BaFeLaO$_6$Ta (#82) by LDA → net magnetic moment 0.4 μB/atom
C$_7$H$_7$NO$_3$S (#2), at a pressure of 6 GPa by evGW0@r2SCAN → calculated smallest direct gap 4.153 eV
Pb2NbIrO6 (Fm-3m, #225) by PBEsol → shear modulus (Hill average) 38.97 GPa, Young's modulus (Hill average) 109.9 GPa, elastic constant C11 351.3 GPa, elastic constant C12 130.1 GPa, elastic constant C44 15.89 GPa
CuMn$_2$Se$_4$ (#227), up-up-down-down magnetic structure by r2SCAN → largest spin moment on one atom 3.720 μB